compound	symmetry	case	method	remark	result
outward O diffusion at NiAl(100) (Al-terminated)	-	oxygen at 1.5 atoms/nm², resurfacing from the most favorable site at most 2.15 Å deep to the most favorable surface site	BEEF-vdW on rescaled rev-vdW-DF2 geometries	not checked against measurements; run without spin, though it may be magnetic	overall activation barrier Ea (not ZPE-corrected) 0.62 eV
diamond (carbon)	-	C_i–Ge_C, charge +1, spin 1/2, about C1 symmetry, nucleus: C with 4 C at 1.47 to 1.58 Å, 2.24 Å from the atom with the most spin, mean of 2 alike	r2SCAN on HSE06 geometries	-	N↑ − N↓ in the atom's Voronoi cell 0.020 electrons
V_Ga-H complex near the interface of Si3N4 on polar Al0.25Ga0.75N faces	-	Al0.25Ga0.75N side of interface 1 with Si3N4 (Al0.25Ga0.75N(0001), metal polarity), distance 3.2 Å	HISS	one site in one model; a metastable level in HSE06; the defect moves or rebonds away from this site; includes a wider rearrangement of the stack; the same calculation in HSE06 missed its lab check	Fermi level position above the Al0.25Ga0.75N VBM where the stable charge state changes between +4 and +3 1.24 eV; Fermi level position above the Al0.25Ga0.75N VBM where the stable charge state changes between +3 and +2 1.02 eV
reaction Ir(C2H4)2(acac)* + H* → Ir(C2H4)2* + Hacac* on Ir(211)	-	Hacac: acetylacetone (enol), acac: acetylacetonate	optB88-vdW//rev-vdW-DF2	the same calculation in rev-vdW-DF2 missed its lab check; DFT didn't follow the whole path	activation barrier with respect to the separately adsorbed reactants 0.75 eV
gaseous ZrMeF2	-	name: difluoro(methyl)zirconium	binary-encounter-Bethe (BEB) theory on G0W0 levels//ωB97X-D3(BJ)	not checked against measurements	total ionisation cross section σ_ion for 50 eV electrons 9.41 Å²; total ionisation cross section σ_ion for 70 eV electrons 10.2 Å²; total ionisation cross section σ_ion for 100 eV electrons 10.2 Å²; total ionisation cross section σ_ion for 200 eV electrons 8.56 Å²; total ionisation cross section σ_ion for 500 eV electrons 5.28 Å²; total ionisation cross section σ_ion for 1000 eV electrons 3.27 Å²
amorphous indium gallium zinc oxide with an atomic ratio of In:Ga:Zn = 3:1:1	-	O atom (bonded to 1 In, 1 Ga and 1 Zn; 2.96 Å from the defect) at an O vacancy (charge +2; the missing O was bonded to 1 In, 1 Ga and 1 Zn; nearest metals In at 2.1 Å, Ga at 2.1 Å, Zn at 2.4 Å, In at 3.2 Å and Ga at 3.3 Å)	LAK on r2SCAN geometries	such values missed their lab check; a learned potential made the glass	NQCC C_Q for ¹⁷O -3.14 MHz
m-hafnium oxide	-	O_i–Zr_Hf, charge -1, spin 1/2, about C1 symmetry, nucleus: Zr with 8 O at 2.06 to 2.38 Å, part of the defect, 2.35 Å from the atom with the most spin	r2SCAN on HSE06 geometries	this charge is never the stable one; the isotropic part is numerically unsure by about 3 MHz; the isotropic part lacks core polarization; in a test radical the isotropic part was over 25% off the all-electron value	isotropic hyperfine parameter a for zirconium-91 4.51 MHz
a-SiCN:H (21 at.% H, Si46N32C26H28)	-	reaction Si-H + HBr → Si-Br + H2 of one molecule with one Si-H bond, one low-product-energy Si–H bond of 1.49 Å, attacked Si with 1 H, 2 N and 1 C neighbours, leaving H with 1 Si neighbours	transition-state theory on r2SCAN+rVV10	not checked against measurements; the glass is a bond-switching model; no tunnelling or back reaction	log10 of the frequency factor in s⁻¹ at 25 °C, zero-point term included 12.7; log10 of the frequency factor in s⁻¹ at 400 °C, zero-point term included 12.5; log10 of the frequency factor in s⁻¹ at 900 °C, zero-point term included 12.5
zircon-type ZrSiO4	-	V_Si defect, net spin moment: 2 μB for charge 0, 1 μB for charge -1	r2SCAN	the same atoms are lower as another defect; from an extrapolated curve; such barriers missed their lab check, and real ones can be far lower	classical barrier for electron capture at charge state 0 (configuration-coordinate diagram) 1.08 eV
Pbcn ZrO2 (110) slab in vacuum (6 cation layers)	-	indices based on a 5.0 × 5.6 × 5.2 Å unit cell, bare surfaces, symmetry preserved	r2SCAN+rVV10	not checked against measurements; the Pbcn crystal isn't quite a minimum; keeps its phase only while its symmetry is held	mean cation–anion bond length in cation layer 1 (numbered from the surface, average of the two faces) 2.071 Å; mean cation–anion bond length in cation layer 2 (numbered from the surface, average of the two faces) 2.095 Å; mean cation–anion bond length in cation layer 3 (numbered from the surface, average of the two faces) 2.096 Å
the reaction Ni(iPr-dad)2* → Ni(iPr-dad)* + iPr-dad* on Ni/Si-terminated NiSi(111) precovered with 1.3 N(CH3)2 per nm²	-	1.54 nm² cell, iPr-dad: 1,4-diisopropyl-1,4-diazabutadiene	optB88-vdW//rev-vdW-DF2	the same calculation in rev-vdW-DF2 missed its lab check on clean surfaces' barriers; the barrier may be too high, as the path starts above the reactants' lowest state; the clean surface's value is doubtful; DFT didn't follow the whole path	ΔETS relative to the clean surface (gas-phase reference for both) 0.51 eV
anatase (titanium dioxide)	-	Mg_Ti–F_O, charge 0, spin 1/2, about C2v symmetry, nucleus: Mg with 5 O at 2.03 to 2.17 Å and 1 F at 2.08 Å, part of the defect, 2.17 Å from the atom with the most spin	DD-PBE0 on HSE06 geometries	this charge is never the stable one; the isotropic part lacks core polarization	²⁵Mg Fermi contact term a_iso 1.47 MHz; axial component b of the ²⁵Mg hyperfine tensor (A∥ = A_iso + 2b) -0.26 MHz
thermal ALD of Co on Co(0001) from Co(EtCp)2, then O2, then CH3OH	-	doses: 10 Pa for 2 s then 100 Pa for 10 s then 100 Pa for 10 s, with 5 s purges	a mean-field microkinetic model on r2SCAN+rVV10//rev-vdW-DF2 (worse than guessing on published processes)	this model missed its lab check; the model has no sink for the precursor's carbon, so any that stays limits growth; no sign that the precursor is stable; saturation is unsure, as dense layers rebuild the surface	maximum deposition temperature within the ALD window, scanned from 50 to 400 °C 400 °C
A-type lanthanum oxide	-	Y_La–Y_La, charge -1, spin 1/2, about C1 symmetry, nucleus: La with 7 O at 2.34 to 2.93 Å, 3.79 Å from the atom with the most spin	HSE06	the defect's images may have set the spin's place	N↑ − N↓ in the atom's Voronoi cell 0.089 electrons; atomic s spin population ρs (PAW sphere) 0.001 electrons; spin-up minus spin-down p occupation in the atom's PAW sphere 0.003 electrons; d-projected spin magnetization within the atom's PAW sphere 0.039 electrons; f-electron spin density integrated over the atomic PAW sphere 0.010 electrons
the gas-phase dissociation Si(allyl)(OMe)3⁺ → Si(allyl)(OMe)2 + OCH3⁺ (rearranged)	-	-	ωB97M-V//ωB97X-D3(BJ)	not checked against measurements	dissociation energy D_0 3.93 eV
interstitial O2 molecule in amorphous In-Ga-Zn oxide (In:Ga:Zn = 2:1:2)	-	next to a void, where at charge 0 it settles as molecular O2 in the triplet state, both O atoms lacking bonds to metal cations	HSE06 (relaxed in HSE06)	a learned potential made the glass; not checked against measurements, and a related check on crystals missed; one site in one model; includes a lasting rearrangement of the glass	(0/2−) level's depth below the conduction band minimum 0.75 eV; (0/1−) level's depth below the conduction band minimum 0.43 eV
Ni2Al3 intermetallic	P-3m1, no. 164	Pt_Al defect, lowest-energy inequivalent site	PBEsol on r2SCAN geometries	not checked against measurements	defect formation energy of dissolved Pt, chemical potentials fixed by bulk Pt and bulk Al 0.49 eV
a-Al2O3 (7.2 OH/nm²)	-	Si atom (in Cl5Si2; bonded to 2 Cl and Si, and to O of the surface) of the adsorbed product of the step O-H* + Si2Cl6 → O-Si(SiCl3)Cl2* + HCl (SiCl3 = trichlorosilyl), adsorbed at an areal density of 0.90/nm²	r2SCAN on r2SCAN+rVV10 geometries	one small patch, and a learned potential made the glass; the surface is metastable, as it has a lower form; the product may have lower forms	Q_Bader of Si (ground state) 2.50 e; Bader charge on core-ionised Si, counting the hole's positive charge 1.72 e; adsorbate Bader electron gain in the core-hole state (overstates charge transfer) 0.26
transition state of the gas-phase ligand exchange Rh(EtCp)(CO)2 + AlH3 → RhH(CO)2 + AlH2(EtCp)	-	S = 0 pathway, step 2 of 2	ωB97X-D3(BJ)	-	d(Al–C) for the bond formed by the reaction 2.04 Å; Mayer bond index of the Al-C bond that the reaction creates 0.91
Si(100)-(2×1) with every dimer capped by one OH and one H, the OH groups aligned on one side of the row	-	O atom (in a molecule with no bond to the surface; bonded to C and Si; accepting 2 H bonds from O) of intact adsorbed SiMe3(OEt), adsorbed at an areal density of 0.85/nm²	PBEsol ΔSCF on r2SCAN+rVV10 geometries	not checked against measurements; the surface is metastable, as it has a lower form	core-level O 1s binding-energy shift (relative to O bonded to C and Si in gaseous SiMe3(OEt)) 0.14 eV
interstitial O atom in the vicinity of the a-Al2O3/a-In3GaZn2O8 interface	-	2.3 Å into amorphous Al2O3 from interface 1, bonded to 2 O at charge +2 and to 1 Al + 1 In + 1 Zn at charge -2	HSE06	one site in one model; its depth differs with its charge	total spin moment in charge state -2 0.00 Bohr magnetons; length of the shortest bond formed by the O atom, with Al, charge state -2 1.722 Å; q_IAO(O), charge state -2 -1.03 e
diffusion of the substitutional Mn–V_Al complex along the [1-10]-axis Σ3 (111) symmetric tilt grain boundary of RhAl (CsCl type)	-	-	RPBE	not checked against measurements	ΔEm ([1-10]) 2.23 eV; ΔEm ([11-2]) 2.23 eV; lowest-direction migration energy relative to bulk -0.25 eV; migration barrier in the easiest direction minus the bulk's, plus the segregation energy -1.00 eV
NbAl3 (niobium trialuminide)	I4/mmm, no. 139	Au_Al defect, lowest-energy inequivalent site	RPBE on r2SCAN geometries	not checked against measurements	defect formation energy of dissolved Au, chemical potentials fixed by bulk Au and bulk Al 0.23 eV
amorphous indium gallium zinc oxide with an atomic ratio of In:Ga:Zn = 10:1:1	-	O atom (bonded to 3 In; 1.74 Å from the defect) at interstitial H (charge -1; as a hydroxyl; nearest metals In at 2.3 Å, Zn at 2.4 Å, In at 2.5 Å, In at 2.7 Å and In at 2.9 Å)	HSE06 on r2SCAN geometries	such values missed their lab check; a learned potential made the glass; it may ionize in a larger cell; metals trap two of the electrons, and in HSE06 such forms are almost never as stable as charge +1; includes a lasting rearrangement of the glass	NQCC C_Q for ¹⁷O 4.94 MHz